Computed values

Task: estimate the PBE0@PBE result for the (110) surface of α-SnS in Pnma (7.6 Å film).
Answer: ionization energy 5.9 eV
Measurements on SnS (Pnma) find an ionisation energy of 4.71 eV (single crystal, 300 K, XPS).

Task: estimate the DFT (r2SCAN) result for the (100) surface of Ga3As2P in I-4m2 (6.0 Å film).
Answer: ionization energy 5.3 eV